Calculated properties

Formula & Space group & System & Method & Remark & Result \\
\hline
S & P4/mmm & - & DFT-PBE & - & density of states within about 0.4 eV of the Fermi level 0.498 states/eV per atom \\
C15 MgCu$_{2}$ & - & neutral O in an interstitial position, supercell of 24 atoms & DFT (r2SCAN) & - & density of states within about 0.4 eV of the Fermi level 0.329 states/eV per atom \\
Pd1 Pt2 Si4 Ti1 & No. 6 & - & DFT (r2SCAN) & - & density of states within about 0.4 eV of the Fermi level 0.444 states/eV per atom \\
Co1 Ni1 Si4 & No. 59 & - & DFT-PBEsol & - & density of states within about 0.4 eV of the Fermi level 0.188 states/eV per atom \\
C40 VSi2 & P6422 & Ti substituting for V, 16.7% Ti & DFT-PBEsol & - & density of states within about 0.4 eV of the Fermi level 0.420 states/eV per atom \\
Pb3 Sn1 & No. 12 & - & DFT (r2SCAN) & - & density of states within about 0.4 eV of the Fermi level 0.491 states/eV per atom \\
In6 N5 P1 & No. 156 & substitutional Sn impurity at the In site (site 6 of 6), Sn doping level: 16.7% & DFT-PBEsol & - & density of states within about 0.4 eV of the Fermi level 0.160 states/eV per atom \\
C1 N1 Ta1 W1 & No. 25 & substitutional Bi impurity at the Ta site, Bi doping level: 25% & RPBE & - & density of states within about 0.4 eV of the Fermi level 0.274 states/eV per atom \\
orthorhombic PdSe$_{2}$ & - & neutral Se on the Pd site, supercell of 24 atoms & optB88-vdW & doubtful: the average over energy may be far from the value at the Fermi level itself, and can even change the other way & density of states within about 0.4 eV of the Fermi level 0.564 states/eV per atom \\
Pt1 Sn4 & No. 15 & - & DFT-PBE & - & density of states within about 0.4 eV of the Fermi level 0.357 states/eV per atom \\
Ta1 Te4 W1 & No. 187 & neutral Te vacancy (next to 3 W), supercell of 24 atoms & r²SCAN+rVV10 & doubtful & density of states within about 0.4 eV of the Fermi level 0.466 states/eV per atom \\
CaCu5-type LaCu$_{5}$ & No. 191 & - & DFT-PBEsol & - & density of states within about 0.4 eV of the Fermi level 0.597 states/eV per atom \\
C1 Ge3 Si12 & No. 119 & - & GFN1-xTB (tight binding) & - & density of states within about 0.4 eV of the Fermi level 0.188 states/eV per atom; energy of mixing from GeSi3 and CSi3 in the P-4m2 structure 37.73 meV/atom \\
La5 Pb3 & No. 193 & substitutional Cd impurity at the Pb site, Cd doping level: 8.33% & DFT-PBE & - & density of states within about 0.4 eV of the Fermi level 1.180 states/eV per atom \\
AgCuIn4 & I422 & neutral Ag vacancy, 24-atom cell & PBE+D4 & - & density of states within about 0.4 eV of the Fermi level 0.403 states/eV per atom \\
Be2YNbSi2 & P-3m1 & neutral Be vacancy, 24-atom cell & DFT-PBEsol & - & density of states within about 0.4 eV of the Fermi level 0.284 states/eV per atom \\
Nb1 O3 Sr1 & No. 166 & - & r²SCAN+rVV10 & - & density of states within about 0.4 eV of the Fermi level 0.237 states/eV per atom \\
MoN & P63/mmc & - & MS2 & - & density of states within about 0.4 eV of the Fermi level 0.409 states/eV per atom \\
Ba2PtAuAs2 & P-6m2 & neutral Au vacancy, 24-atom cell & DFT-PBEsol & doubtful & density of states within about 0.4 eV of the Fermi level 0.428 states/eV per atom \\
Ru2WN3 & P3m1 & neutral Ru vacancy (site 1 of 4), 48-atom cell & DFT (r2SCAN) & - & density of states within about 0.4 eV of the Fermi level 0.504 states/eV per atom \\
C1 Ge1 Si2 & No. 160 & substitutional N impurity at the C site (site 2 of 2), 1 in every 8 substituted & GFN1-xTB (tight binding) & - & density of states within about 0.4 eV of the Fermi level 0.166 states/eV per atom \\
LiMgPdSn-type MnFeCoSi & - & neutral Mn vacancy, supercell of 32 atoms & revPBE & - & density of states within about 0.4 eV of the Fermi level 0.759 states/eV per atom; spin polarisation near the Fermi level 29.39 %; net spin moment of the cell 31.08 μB; largest spin moment on one atom 2.588 μB \\
SnGe & Fmmm & Zn substituting for Ge, under +3% of biaxial strain in the (001) plane, 4.17% Zn & DFT (LDA) & - & density of states within about 0.4 eV of the Fermi level 0.499 states/eV per atom \\
Nb2WMoS8 & Pmm2 & neutral Mo-on-S antisite (site 4 of 4), 24-atom cell & rev-vdW-DF2 & - & density of states within about 0.4 eV of the Fermi level 0.451 states/eV per atom \\
Ge2 Ni3 Ru5 Si2 & No. 6 & - & DFT (LDA) & - & density of states within about 0.4 eV of the Fermi level 0.794 states/eV per atom \\
C6 Nb1 Si5 & No. 156 & neutral Si vacancy (site 5 of 5), supercell of 48 atoms & DFT-PBE & - & density of states within about 0.4 eV of the Fermi level 0.180 states/eV per atom \\
As1 Ni1 & No. 8 & substitutional Sb impurity at the As site (site 2 of 2), 1 in every 18 substituted & DFT (LDA) & - & density of states within about 0.4 eV of the Fermi level 0.534 states/eV per atom \\
RuCuAl4 & I422 & neutral H interstitial, 24-atom cell & DFT-PBEsol & - & density of states within about 0.4 eV of the Fermi level 0.450 states/eV per atom \\
Nb3 O8 W1 & No. 12 & - & rSCAN & - & density of states within about 0.4 eV of the Fermi level 0.426 states/eV per atom \\
CdI2-type PtSe$_{2}$ & - & neutral Pt vacancy, supercell of 27 atoms & rev-vdW-DF2 & - & density of states within about 0.4 eV of the Fermi level 0.284 states/eV per atom \\
N1 Zr1 & No. 63 & substitutional C impurity at the N site, -1.5% equibiaxial strain parallel to (11-20), C doping level 25% & DFT (r2SCAN) & - & density of states within about 0.4 eV of the Fermi level 0.243 states/eV per atom \\
HfSTe & P-1 & - & SCAN & - & density of states within about 0.4 eV of the Fermi level 0.079 states/eV per atom \\